DFT results

formula; space group; case; theory; average outward displacement of the defect's nearest neighbors [Å]; largest atomic shift in the host crystal [Å]
Ge₂HfO₈Ti; No. 71; neutral germanium vacancy (VGe), simulation box of 36 atoms; PBEsol; 0.207; 0.492